Computed values

Co₃Si₄Zr₂ in Cmce by r2SCAN meta-GGA => R(450 nm) 43 %, R(550 nm) 45 %, R(633 nm) 45 %, R(650 nm) 46 %
P₃Sr₄ in I-43d by r2SCAN+rVV10 => R(450 nm) 32 %, R(550 nm) 19 %, R(633 nm) 15 %, R(650 nm) 14 %
SrPdAl3 in Pnma by r2SCAN meta-GGA => R(450 nm) 55 %, R(550 nm) 54 %, R(633 nm) 53 %, R(650 nm) 53 %
AgSc₄Zn₃ in R-3m by r2SCAN meta-GGA => R(450 nm) 45 %, R(550 nm) 45 %, R(633 nm) 47 %, R(650 nm) 47 %